Computed values

crystal; symmetry; case; theory; remark; result; measured
Be1 Cd1 Hg1 Te3; P3m1, #156; -; MACE-MPA-0 (machine-learned potential); -; "G_H 13.90 GPa; isotropic Young's modulus in the Voigt–Reuss–Hill (VRH) scheme 37.37 GPa; elastic stiffness c11 60.46 GPa; elastic stiffness c12 31.37 GPa; elastic stiffness c13 25.09 GPa; elastic stiffness c33 77.05 GPa"; -
HfNbC2; P4/mmm; -; MACE-MPA-0 (machine-learned potential); -; "G_H 197.0 GPa; isotropic Young's modulus in the Voigt–Reuss–Hill (VRH) scheme 485.1 GPa; elastic stiffness c11 564.7 GPa; elastic stiffness c12 212.7 GPa; elastic stiffness c13 132.6 GPa; elastic stiffness c33 622.6 GPa"; -
Cd1 O2 Pb4 S12 Sr4 Zn1; P4̄, #81; -; DFT-r2SCAN; -; "G_H 18.02 GPa; isotropic Young's modulus in the Voigt–Reuss–Hill (VRH) scheme 47.11 GPa; elastic stiffness c11 65.38 GPa; elastic stiffness c12 33.33 GPa; elastic stiffness c13 22.85 GPa"; -
Hf1 N1 Ti1; P4/nmm, #129; keeping the HfCrN lattice; DFT-r2SCAN; doubtful; "G_H 128.8 GPa; isotropic Young's modulus in the Voigt–Reuss–Hill (VRH) scheme 333.7 GPa; elastic stiffness c33 264.6 GPa; isotropic Poisson ratio (VRH) 0.295; longitudinal sound velocity v_l (polycrystalline) 6.275 km s⁻¹; polycrystalline transverse sound velocity 3.383 km s⁻¹"; -
Cl1 Ga1 S1; R3m, #160; -; r2SCAN+D3(BJ); -; "G_H 16.71 GPa; isotropic Young's modulus in the Voigt–Reuss–Hill (VRH) scheme 42.37 GPa; elastic stiffness c11 97.37 GPa; elastic stiffness c12 28.16 GPa; elastic stiffness c13 7.48 GPa"; -
Au4 Cu3 Zn1; I4/mmm, #139; -; MACE-MPA-0 (machine-learned potential); -; "G_H 27.25 GPa; isotropic Young's modulus in the Voigt–Reuss–Hill (VRH) scheme 76.27 GPa; elastic stiffness c11 168.8 GPa; elastic stiffness c12 87.20 GPa; elastic stiffness c13 122.3 GPa; elastic stiffness c33 135.3 GPa"; -
TaPt2Cu; P4/mmm; -; PET-OMat-S (machine-learned potential); -; "G_H 74.33 GPa; isotropic Young's modulus in the Voigt–Reuss–Hill (VRH) scheme 197.8 GPa; elastic stiffness c11 304.1 GPa; elastic stiffness c12 120.5 GPa; elastic stiffness c13 166.2 GPa; elastic stiffness c33 240.9 GPa"; -
Co1 Ga1 V2; Immm, #71; -; MACE-MPA-0 (machine-learned potential); doubtful: it relaxed to a cell whose proportions differ from the given one's by over 8%; "G_H 70.74 GPa; isotropic Young's modulus in the Voigt–Reuss–Hill (VRH) scheme 186.6 GPa; isotropic Poisson ratio (VRH) 0.319; longitudinal sound velocity v_l (polycrystalline) 5.947 km s⁻¹; polycrystalline transverse sound velocity 3.066 km s⁻¹; Debye temperature (elastic) 437.9 K"; -
Ag1 Au2 Cd2 Mg1 Y3; Ama2, #40; -; PET-MAD-S 1.6 (machine-learned potential); -; "G_H 27.50 GPa; isotropic Young's modulus in the Voigt–Reuss–Hill (VRH) scheme 72.99 GPa; maximum zone-centre phonon frequency ω_max of the modelled cell 242.7 1/cm; ΔE relative to the Amm2 ordered structure (67% unlike pairs) 2.931 meV/atom; isotropic Poisson ratio (VRH) 0.327; longitudinal sound velocity v_l (polycrystalline) 3.596 km s⁻¹"; -
Au6 Sn1 Ti1; C2/m, #12; -; PET-OMAD-S (machine-learned potential); -; "G_H 19.36 GPa; isotropic Young's modulus in the Voigt–Reuss–Hill (VRH) scheme 55.29 GPa; isotropic Poisson ratio (VRH) 0.428; longitudinal sound velocity v_l (polycrystalline) 3.099 km s⁻¹; polycrystalline transverse sound velocity 1.101 km s⁻¹; Debye temperature (elastic) 143.4 K"; -
B27 FeB; -; -; DFT-HSE06; doubtful; "G_H 143.1 GPa; isotropic Young's modulus in the Voigt–Reuss–Hill (VRH) scheme 344.6 GPa; isotropic Poisson ratio (VRH) 0.204; longitudinal sound velocity v_l (polycrystalline) 7.849 km s⁻¹; polycrystalline transverse sound velocity 4.784 km s⁻¹; Debye temperature (elastic) 760.4 K"; Young's modulus = 588.4 GPa (orthorhombic), Poisson's ratio = 0.15
Fe1 Hf1 Mn1 Rh1; P4₂22, #93; -; SevenNet-l3i5 (machine-learned potential); -; "G_H 34.02 GPa; isotropic Young's modulus in the Voigt–Reuss–Hill (VRH) scheme 95.58 GPa; maximum zone-centre phonon frequency ω_max of the modelled cell 251.4 1/cm; ΔE relative to the F4̄3m configuration -17.57 meV/atom; isotropic Poisson ratio (VRH) 0.405; longitudinal sound velocity v_l (polycrystalline) 4.367 km s⁻¹"; -